First-principles data

Compound & System & Theory & Remark & Result \\
\hline
OH-terminated α-cristobalite SiO$_{2}$(101), 4.9 single SiOH/nm² & reaction O-Sb(NMe2)2* + H2O → O-Sb(NMe2)(OH)* + HNMe2 (co-reactant's ligand exchange; following O-H* + Sb(NMe2)3 → O-Sb(NMe2)2* + HNMe2; the grafted Sb is bonded to one O of the surface), 1.63 nm² surface cell & ωB97M-V//r2SCAN+rVV10 & r2SCAN+rVV10 missed its lab check on barriers; a higher saddle may lie on the way; other bonds change too; the saddle covers only a later part of the step; the saddle covers only part of the step & reverse barrier (from the adsorbed products) 0.48 eV \\
bare Pt(111) & reaction RuCp2 → C10H9Ru* + H* (dissociative adsorption), 1.07 nm² cell & RPBE//r2SCAN+rVV10 & r2SCAN+rVV10 missed its lab check on barriers; a barrierless path may exist; a higher saddle may lie on the way; a lower path may exist; its electronic state is in doubt; the saddle covers only a later part of the step; the saddle covers only part of the step & reverse barrier 0.24 eV \\
hydroxylated β-Ga2O3(010), with 5.8 terminal OH and 5.8 bridging OH per nm² & reaction O-H* + ZnCl2 → O-ZnCl* + HCl (first ligand exchange), 1.37 nm² cell & r2SCAN+rVV10 & this method missed its lab check on barriers; a higher saddle may lie on the way; a lower path may exist; the saddle covers only a later part of the step; the saddle covers only part of the step & reverse barrier (from the adsorbed products) 0.59 eV \\
regular Al-O bond near the interface of Al$_{2}$O$_{3}$ on As-terminated In$_{0.5}$Ga$_{0.5}$As(001) & 1.0 Å into the amorphous Al2O3 from interface 1, the upper As-terminated (001) face of In0.5Ga0.5As against Al2O3, total charge 0, reaction: Al-O + NH3 → Al-NH2 + H-O & HISS & one path at one site in one model; the bonds that change differ from those named; an end point may not be fully relaxed; the products have a lower arrangement; not checked against measurements & reverse barrier 0.36 eV; reaction energy (final less initial state) 2.64 eV \\